Simulation summary

Within DFT-r2SCAN, Hf3Zr3MnTe2 (space group P-62m) is found to have a 5s orbital population per Te atom (occupied states) of 1.6, an occupied Te 5s band center relative to the Fermi level of -13.42 eV, a 5p orbital population per Te atom (occupied states) of 4.2 and an occupied Te 5p band center relative to the Fermi level of -5.36 eV. Within r2SCAN shifted to the HSE06 gap, Ca3AlP3 (space group Pnma) is found to have a RI at 589 nm (along a) of 3.11, a refractive index nb at 589 nm of 3.17 and a nc(589 nm) of 3.17. Within DFT-r2SCAN, RbGdMnTe3 (space group Cmcm) is found to have a mean local plus induced spin moment per Gd atom of 6.99 μ_B and a mean local plus induced spin moment per Mn atom of 4.85 μ_B. K3GaTe3 (space group P21/c) was studied in r2SCAN+rVV10 shifted to the HSE06 gap, where its zero-frequency electronic refractive index equals 2.22, its high-frequency dielectric constant ε∞ equals 4.93, its refractive index n (λ = 589 nm) equals 2.41, its birefringence in the long-wavelength limit equals 0.059, its birefringence Δn at 589 nm equals 0.078 and its photon energy at which the direct absorption coefficient reaches 1 μm⁻¹ equals 2.61 eV. HfTiAuIn (space group P4mm) was studied in DFT-r2SCAN, where its closest Ti–Au contact distance equals 2.84 Å, its closest Hf–Au contact distance equals 2.95 Å and its closest Ti–In contact distance equals 3.03 Å. Ba2Sr3Si4 (space group P21/c) was studied in DFT-r2SCAN, where its formation energy equals -0.49 eV/atom. V2NiB2 (space group P4/mbm) was studied in DFT-r2SCAN, where its mean atoms-in-molecules (AIM) basin volume for V equals 8.5 Å3, its mean atoms-in-molecules (AIM) basin volume for Ni equals 11.2 Å3 and its mean atoms-in-molecules (AIM) basin volume for B equals 9.1 Å3. C5H6NO3P (space group Pna21) was studied in r2SCAN+rVV10, where its mean atoms-in-molecules (AIM) basin volume for C equals 10.7 Å3, its mean atoms-in-molecules (AIM) basin volume for H equals 4.4 Å3, its mean atoms-in-molecules (AIM) basin volume for P equals 3.4 Å3, its mean atoms-in-molecules (AIM) basin volume for O equals 18.2 Å3 and its mean atoms-in-molecules (AIM) basin volume for N equals 13.6 Å3. CsEr2Cu3S5 (space group Cmcm) was studied in DFT-r2SCAN, where its formation energy equals -1.46 eV/atom. MgMn2Ga2 (space group P4/mbm) was studied in DFT-r2SCAN, where its spectral reflectance R(λ) at 450 nm equals 52 %, its spectral reflectance R(λ) at 550 nm equals 61 %, its spectral reflectance R(λ) at 633 nm equals 65 % and its spectral reflectance R(λ) at 650 nm equals 65 %. La4MgCo (space group C2/c) was studied in DFT-r2SCAN, where its cobalt site moment equals 0.91 μ_B. BaPdIn4 (space group Cmcm) was studied in DFT-r2SCAN, where its spectral reflectance R(λ) at 450 nm equals 62 %, its spectral reflectance R(λ) at 550 nm equals 68 %, its spectral reflectance R(λ) at 633 nm equals 72 % and its spectral reflectance R(λ) at 650 nm equals 72 %. Within r2SCAN shifted to the HSE06 gap, TlBi(SO4)2 (space group R-3) is found to have a photon energy at which the direct absorption coefficient reaches 1 μm⁻¹ of 5.57 eV, a calculated optical absorption onset relative to Eg of 0.03 eV, a photon energy at which the direct absorption coefficient reaches 10 μm⁻¹ of 5.72 eV, a 589 nm absorption coefficient due to k-conserving transitions of 0.00 per μm and a theoretical maximum power conversion efficiency of a 0.5 μm thick solar cell from direct absorption of 0.0 %. Sc2MgInN (space group P4/mmm) was studied in DFT-r2SCAN, where its mean atoms-in-molecules (AIM) basin volume for Sc equals 11.7 Å3, its mean atoms-in-molecules (AIM) basin volume for Mg equals 5.9 Å3, its mean atoms-in-molecules (AIM) basin volume for In equals 40.4 Å3 and its mean atoms-in-molecules (AIM) basin volume for N equals 16.5 Å3. Within DFT-r2SCAN, Nb2S (space group C2/m) is found to have an elastic shear modulus of 61.5 GPa, a modulus of elasticity in tension of 161 GPa, a ν of 0.31, a D_calc of 6.83 g/cm³, a B of 138 GPa and a universal elastic anisotropy (AU) of 0.57. Within DFT-r2SCAN, YScPt (space group P-62m) is found to have a bulk resistivity times mean free path along the axis where the product is largest of 38.1 ×10⁻¹⁶ Ω m².